{"formula": "Hf2MoSi2", "sg": "C2/m", "xc": "PET-OMat-S (machine-learned potential)", "formation enthalpy [eV/atom]": -0.64}
{"formula": "trigonal HfSn₄Se₁₀", "sg": "P3̄m1", "xc": "r²SCAN", "remark": "doubtful: it includes the strain energy of another functional's geometry", "formation enthalpy [eV/atom]": -0.66}
{"formula": "monoclinic BaSbO₃", "sg": "C2/m", "xc": "rSCAN", "remark": "doubtful: it includes the strain energy of another functional's geometry", "formation enthalpy [eV/atom]": -2.28}
{"formula": "monoclinic Co₃PdNi₄", "sg": "C2/m", "xc": "r²SCAN", "remark": "doubtful: it includes the strain energy of another functional's geometry", "formation enthalpy [eV/atom]": 0.02}
{"formula": "orthorhombic Hf₃Cr₂In₃", "sg": "Immm", "xc": "r²SCAN", "remark": "not the ground state", "formation enthalpy [eV/atom]": -0.02}
{"formula": "tetragonal barium lithium orthosilicate", "sg": "I4̄2m", "xc": "RPA@r²SCAN", "remark": "doubtful: it includes the strain energy of another functional's geometry", "formation enthalpy [eV/atom]": -2.87}
{"formula": "trigonal NaLi₂AcP₂", "sg": "P3̄m1", "xc": "PET-OMat-S (machine-learned potential)", "formation enthalpy [eV/atom]": -0.91}
{"formula": "tetragonal Sc₂MnCdC", "sg": "P4/mmm", "xc": "HSE", "remark": "not the ground state; doubtful: it includes the strain energy of another functional's geometry", "formation enthalpy [eV/atom]": -0.06}
{"formula": "hexagonal ordered Zr₀.₁₂₅Ti₀.₈₇₅S", "sg": "P6̄m2", "xc": "r²SCAN", "formation enthalpy [eV/atom]": -1.67}
{"formula": "orthorhombic MnCo₂B₄", "sg": "Immm", "xc": "HSE", "remark": "doubtful", "formation enthalpy [eV/atom]": -0.08}
{"formula": "tetragonal NbSbO₅", "sg": "P4/nmm", "xc": "HSE", "formation enthalpy [eV/atom]": -1.94}
{"formula": "rhombohedral Sn₃HgSTe₃", "sg": "R3m", "xc": "MACE-MPA-0 (machine-learned potential)", "formation enthalpy [eV/atom]": -0.27}